{"formula": "CHCN(ads) → CH(ads) + CN(ads) on η2-phase CuAl(001), Al/Cu-terminated, Miller indices referred to axes b < c < a", "xc": "rev-vdW-DF2", "C–C distance at the transition state (breaking bond) [Å]": 2.29, "abs(ν_imag) at the TS, rigid slab [cm⁻¹]": 350, "transition-state net Bader charge of the adsorbate [e]": -2.12, "zero-point energy correction to the forward activation energy [eV]": -0.10}
{"formula": "splitting of CHCHCCHCHC* into co-products CHCHCCH* and CHC* on the (100) face of rhodium", "xc": "rev-vdW-DF2", "C–C distance at the transition state (breaking bond) [Å]": 1.95, "abs(ν_imag) at the TS, rigid slab [cm⁻¹]": 318, "transition-state net Bader charge of the adsorbate [e]": -0.94, "zero-point energy correction to the forward activation energy [eV]": -0.09}
{"formula": "the reaction CHCCHCHCO* → CHCHCCH* + CO* on Pt(111)", "xc": "rev-vdW-DF2", "C–C distance at the transition state (breaking bond) [Å]": 1.94, "abs(ν_imag) at the TS, rigid slab [cm⁻¹]": 501, "transition-state net Bader charge of the adsorbate [e]": -0.18, "zero-point energy correction to the forward activation energy [eV]": -0.08}
{"formula": "elementary step CH₂CCH* + * → CH₂* + CHC* on Al-terminated NiAl(100)", "xc": "rev-vdW-DF2", "C–C distance at the transition state (breaking bond) [Å]": 2.05, "abs(ν_imag) at the TS, rigid slab [cm⁻¹]": 393, "transition-state net Bader charge of the adsorbate [e]": -3.16, "zero-point energy correction to the forward activation energy [eV]": -0.10}
{"formula": "splitting of CHCCH(CH)O* into co-products CHCHO* and CHC* on the (100) face of iridium", "xc": "rev-vdW-DF2", "C–C distance at the transition state (breaking bond) [Å]": 2.01, "abs(ν_imag) at the TS, rigid slab [cm⁻¹]": 435, "transition-state net Bader charge of the adsorbate [e]": -0.87, "zero-point energy correction to the forward activation energy [eV]": -0.08}